{"compound": "bare molybdenum(110) versus amorphous SiO₂, OH coverage 4.1 nm⁻²", "system": "initial uptake of tricarbonyl(cycloheptatriene)molybdenum after the inhibitor (dimethylamino)trimethylsilane (100 Pa; a layer with a one-molecule gap in each cell wherever it stays), P_prec = 10 Pa", "method": "transition-state theory on rev-vdW-DF2//r²SCAN+rVV10 (no better than guessing on published processes)", "remark": "this method missed its lab check on sticking probabilities; first steps on ideal surfaces, not a film's selectivity; one patch of a glass that a learned potential made; the limits are for a further step that takes 1 s or no time; the slab has a lower form; this approach missed its lab check on selectivity; uptake on Mo(110) may be too high; uptake on SiO2 is rough", "lower limit of log_10[R_uptake(Mo(110))/R_uptake(SiO₂)] at 150 °C": 14.4, "lower limit of log_10[R_uptake(Mo(110))/R_uptake(SiO₂)] at 250 °C": 12.7, "upper limit of the common logarithm of the uptake rate on Mo(110) divided by that on SiO₂, 150 °C": 19.9, "upper limit of the common logarithm of the uptake rate on Mo(110) divided by that on SiO₂, 250 °C": 19.5}